Simulation summary

r2SCAN ΔSCF on HSE06 geometries predicts that a Si atom (bonded to 1 O at 1.62 Å and 3 Si at 2.32 to 2.34 Å; bonded to the added O; 3.2 Å into the Si from the interface) at interstitial O (charge 0; 2.0 Å into the Si from the interface) in a stack of SiO$_{2}$/Si(110) (remark: atoms' shifts narrowly missed their lab check; one small model of the interface; the frozen core made Si's shifts 12% too large in test molecules) has a Si 2p core-level shift (CLS) referenced to the same atom in the defect-free cell of 0.73 eV.
r2SCAN ΔSCF on HSE06 geometries gives a Si atom (bonded to 3 O at 1.66 to 1.70 Å and 1 Si at 2.39 Å; 1.5 Å from the defect's centre; 1.9 Å into the amorphous SiO2 from the interface) at an O vacancy (charge 0; 3.1 Å into the amorphous SiO2 from the interface) in a stack of heterostructure of SiO$_{2}$ on 4H-SiC with (11-20) substrate orientation (remark: atoms' shifts narrowly missed their lab check; one small model of the interface; the frozen core made Si's shifts 12% too large in test molecules; includes this model's interface dipole) a ΔBE(Si 2p) vs. the interior average of defect-free 4H-SiC of 1.40 eV.
r2SCAN ΔSCF on HSE06 geometries predicts that a Si atom (bonded to 4 O at 1.60 to 1.73 Å; 2.3 Å from the defect's centre; 1.1 Å into the amorphous SiO2 from the Si/SiO2 interface at the channel's lower face) at interstitial H (charge +1; 1.5 Å into the amorphous SiO2 from the Si/SiO2 interface at the channel's lower face) in a stack of Si(110)/SiO$_{2}$/HfO$_{2}$ stack (remark: atoms' shifts narrowly missed their lab check; one small model of the interface; the frozen core made Si's shifts 12% too large in test molecules) has a Si 2p core-level shift (CLS) referenced to the same atom in the defect-free cell of 1.07 eV.